Simulation summary

an isolated pair of neutral Si and W atoms, lowest electronic state found, spin-unrestricted by scalar-relativistic r2SCAN => total spin squared ⟨S²⟩ at an interatomic distance of 0.25 Å 0.00, total spin squared ⟨S²⟩ at an interatomic distance of 0.3 Å 0.00, total spin squared ⟨S²⟩ at an interatomic distance of 0.35 Å 0.00, total spin squared ⟨S²⟩ at an interatomic distance of 0.4 Å 0.00, total spin squared ⟨S²⟩ at an interatomic distance of 0.45 Å 0.62, total spin squared ⟨S²⟩ at an interatomic distance of 0.5 Å 0.00